Cd2GePt2Si (Pmc21) by PET-OMAD-S (machine-learned potential) (remark: doubtful: it relaxed to a cell whose proportions differ from the given one's by over 8%) -> shear modulus (Hill average) 29.69 GPa, Young's modulus (Hill average) 82.56 GPa, highest zone-centre vibration of the computed cell 316.0 cm⁻¹, energy of mixing from CdPtSi and CdPtGe in the Pnma structure 0.116 meV/atom, Poisson's ratio (Hill average) 0.390, longitudinal speed of sound in a polycrystal 3.759 km/s
Co5Al (P-62m) by SevenNet-0 (machine-learned potential) -> shear modulus (Hill average) 66.58 GPa, Young's modulus (Hill average) 178.7 GPa, elastic constant C11 273.8 GPa, elastic constant C12 165.3 GPa, elastic constant C13 121.4 GPa, elastic constant C33 333.0 GPa
Cu3In2Pd4 (C2/m) by PET-MAD-S 1.6 (machine-learned potential) -> shear modulus (Hill average) 37.05 GPa, Young's modulus (Hill average) 101.2 GPa, highest zone-centre vibration of the computed cell 198.5 cm⁻¹, Poisson's ratio (Hill average) 0.366, longitudinal speed of sound in a polycrystal 4.087 km/s, transverse speed of sound in a polycrystal 1.880 km/s
Ge2Ni2PdSi (P4mm) by MACE-MPA-0 (machine-learned potential) -> shear modulus (Hill average) 37.34 GPa, Young's modulus (Hill average) 101.3 GPa, elastic constant C11 160.4 GPa, elastic constant C12 77.95 GPa, elastic constant C13 96.76 GPa, elastic constant C33 217.6 GPa
Fe5Ge3RuTi3 (Imm2) by GGA-PBEsol -> shear modulus (Hill average) 131.1 GPa, Young's modulus (Hill average) 331.8 GPa, highest zone-centre vibration of the computed cell 322.4 cm⁻¹, Poisson's ratio (Hill average) 0.266, longitudinal speed of sound in a polycrystal 6.936 km/s, transverse speed of sound in a polycrystal 3.917 km/s
CsN2V (Fd-3m) by vdW-DF-cx -> shear modulus (Hill average) 44.85 GPa, Young's modulus (Hill average) 118.7 GPa, Poisson's ratio (Hill average) 0.323, longitudinal speed of sound in a polycrystal 5.923 km/s, transverse speed of sound in a polycrystal 3.030 km/s, elastic Debye temperature 385.6 K
Co5CuGa4 (P4/mmm) by MACE-MPA-0 (machine-learned potential) -> shear modulus (Hill average) 74.27 GPa, Young's modulus (Hill average) 195.8 GPa, elastic constant C11 232.7 GPa, elastic constant C12 151.8 GPa, elastic constant C13 153.0 GPa, elastic constant C33 232.4 GPa
Lu8O8H3F5 (R3m) by SevenNet-l3i5 (machine-learned potential) -> shear modulus (Hill average) 58.14 GPa, Young's modulus (Hill average) 152.3 GPa, highest zone-centre vibration of the computed cell 1114 cm⁻¹, energy of mixing from LuOF and LuOH in the R-3m structure 38.04 meV/atom, Poisson's ratio (Hill average) 0.310, longitudinal speed of sound in a polycrystal 4.804 km/s